## ZrSn4STe9 in Cm, No. 8
LDA results
density of states within about 0.4 eV of the Fermi level: 0.513 states/eV per atom

## Al5GaInSb7 in R3m, No. 160
PET-OMAD-S (machine-learned potential) results
shear modulus (Hill average): 26.92 GPa
Young's modulus (Hill average): 68.18 GPa
elastic constant C11: 90.08 GPa
elastic constant C12: 30.90 GPa
elastic constant C13: 25.06 GPa
elastic constant C33: 95.84 GPa

## GaLiK2F6 in Fm-3m, No. 225, under an applied pressure of 5 GPa
GLLB-SC results
mean electron mass: 0.82 m_e

## AgRuF6 in P-31c, No. 163
GGA-PBEsol results
remark: without LO-TO splitting
top optical phonon: 656 cm-1